DFT results

| formula | case | theory | shortest Sn–Ir interatomic distance [angstrom] | q_Bader(Sn solute) [e] | additional expansion perpendicular to the boundary plane vs. the clean boundary [angstrom] |
|---|---|---|---|---|---|
| Sn at the Σ3 (112)[1-10] symmetric tilt grain boundary in fcc Ir | substituting for Ir, 2.76 solute atoms per nm² | r2SCAN | 2.67 | 1.14 | 0.13 |